| Formula | System | Method | Remark | Mean length of the stretching bonds [Å] |
|---|---|---|---|---|
| hydroxylated m-HfO<sub>2</sub>(-111) (2.3 terminal OH and 2.3 μ-OH per nm²) | band of the O-H stretch of hydrogen-bonded OH bonded to two Hf (the higher in wavenumber of 2 such; one mode per cell) at the reacting site after the step O-H* + HfI4 → O-HfI3* + HI, 1.3 nm² cell | rev-vdW-DF2 | the product may have lower forms | 0.989 |
| SiO<sub>2</sub>(101) (α-cristobalite, 4.9 single silanols/nm²) | band of the O-H stretch of hydrogen-bonded OH bonded to Si (the lower in wavenumber of 2 such; one mode per cell) at the reacting site after the step O-H* + Hf(MeCp)2Me(OMe) → O-Hf(MeCp)2(OMe)* + CH4, 1.6 nm² cell | PBEsol | the product may have lower forms | 0.998 |